DFT (PBEsol) gives the tetragonal SnVW(110) surface (I4/mmm) (thickness t = 4.5 Å) a N(E) within ~0.2 eV of EF of 1.293 states/eV per atom, a spin polarization around the Fermi energy of -15.83 % and a highest spin magnetic moment among all atomic sites of 0.647 μB.
r²SCAN+SOC predicts that BaGa3Al (I4mm) has a N(E) within ~0.2 eV of EF of 0.259 states/eV per atom.
optB88-vdW gives tetragonal MgScY (P4/nmm) a N(E) within ~0.2 eV of EF of 1.211 states/eV per atom.
HISS predicts that the monoclinic FeNi₆Pd₂(001) surface (C2/m) (thickness t = 10.8 Å) (remark: doubtful: the run may have ended in a false, metastable or unconverged electronic or spin state) has a N(E) within ~0.2 eV of EF of 0.169 states/eV per atom, a spin polarization around the Fermi energy of 29.85 % and a highest spin magnetic moment among all atomic sites of 3.429 μB.
DFT (PBEsol) predicts that the orthorhombic Ge₂Sn(001) surface (Imma) (12.0 Å slab, dangling bonds saturated with H) has a N(E) within ~0.2 eV of EF of 0.038 states/eV per atom and a surface energy referenced to the bulk and molecular H₂ of 0.588 J/m².
optB88-vdW gives the hexagonal Al₃CuSi₂Zr₃(101̄0) surface (P6̄2m) (thickness t = 11.6 Å) a N(E) within ~0.2 eV of EF of 0.547 states/eV per atom.
DFT-LDA predicts that the orthorhombic AlCu₅Pt₆(010) surface (Cmmm) (thickness t = 5.9 Å) has a N(E) within ~0.2 eV of EF of 0.654 states/eV per atom.
HSE06 hybrid DFT predicts that the tetragonal Rh₂SnY(100) surface (I4/mmm) (thickness t = 8.9 Å) has a N(E) within ~0.2 eV of EF of 0.247 states/eV per atom.
HSE06 hybrid DFT predicts that the (110) surface of HfZr4C5 (I4/mmm) (4.7 Å film) has a N(E) within ~0.2 eV of EF of 0.050 states/eV per atom.
DFT (PBEsol) gives a (010) film of Al₄AuBa₂Pt (approximately 8 Å thick, indexed in the unit cell of the ordered structure) a N(E) within ~0.2 eV of EF of 0.564 states/eV per atom.
SOGGA gives the orthorhombic GaNiYb(001) surface (Pnma) (thickness t = 7.3 Å) (remark: doubtful) a N(E) within ~0.2 eV of EF of 0.614 states/eV per atom.
vdW-DF3-opt1 predicts that the tetragonal Ag₄Cu(101) surface (P4/mmm) (thickness t = 8.4 Å) has a N(E) within ~0.2 eV of EF of 0.328 states/eV per atom.
r2SCAN meta-GGA gives tetragonal Ni₅Rh₄ (I4/mmm) a N(E) within ~0.2 eV of EF of 0.936 states/eV per atom, a spin polarization around the Fermi energy of -28.28 % and a highest spin magnetic moment among all atomic sites of 0.912 μB.
optB88-vdW predicts that the tetragonal Al₅Rh₄Ta(110) surface (P4/mmm) (thickness t = 4.2 Å) (remark: doubtful) has a N(E) within ~0.2 eV of EF of 0.503 states/eV per atom.
SG4 gives tetragonal MgSc₄Y₅ (P4/mmm) a N(E) within ~0.2 eV of EF of 1.642 states/eV per atom.
DFT (PBEsol) gives the trigonal Cd₂EuSb₂(0001) surface (P3̄m1) (thickness t = 14.9 Å) (remark: doubtful) a N(E) within ~0.2 eV of EF of 0.665 states/eV per atom.
HSE06 hybrid DFT gives trigonal Co₂GaGe₂ (P3̄m1) a N(E) within ~0.2 eV of EF of 0.234 states/eV per atom.
r2SCAN meta-GGA predicts that the hexagonal Co₂Mo(101̄0) surface (P6₃/mmc) (thickness t = 4.0 Å) has a N(E) within ~0.2 eV of EF of 1.101 states/eV per atom, a spin polarization around the Fermi energy of -41.41 % and a highest spin magnetic moment among all atomic sites of 1.916 μB.
HISS gives tetragonal AgSr₈ (I4/mmm) a N(E) within ~0.2 eV of EF of 0.968 states/eV per atom.
r²SCAN+SOC gives the rhombohedral AlBa₂Pd₆Sb(112̄0) surface (R3̄m) (thickness t = 13.7 Å) (remark: doubtful: the cells may differ in a second way, such as a distortion that only some of them made, so their differences needn't come from the stated change) a N(E) within ~0.2 eV of EF of 0.419 states/eV per atom.
TM gives the (110) surface of YSc4 (I4/m) (10.4 Å film) a N(E) within ~0.2 eV of EF of 2.070 states/eV per atom.
DFT-LDA gives the hexagonal C₂InSnTi₄(112̄0) surface (P6̄m2) (thickness t = 6.2 Å) a N(E) within ~0.2 eV of EF of 0.841 states/eV per atom.
HSE06 hybrid DFT gives the tetragonal CN₂Ti₃(100) surface (P4/nmm) (thickness t = 4.5 Å) a N(E) within ~0.2 eV of EF of 0.287 states/eV per atom.
r2SCAN meta-GGA predicts that a (100) film of AlCu₅Zn₂ (~7 Å thick ({110} of the parent tetragonal lattice), outermost Al replaced by Sn) (remark: doubtful) has a N(E) within ~0.2 eV of EF of 0.322 states/eV per atom.